First-principles data

We ran HSE06//r2SCAN+rVV10 on the reaction O(g) → O(surface) on Ge(100)-(2×1), with one Cl on each dimer atom, after adsorbing 18.8 O per nm² (1.28 nm² cell) (remark: r2SCAN+rVV10 missed its lab check on metals; a rebuilt layer, which a real surface needn't reach) and found that its avg. reaction energy, zero to current coverage is -5.09 eV.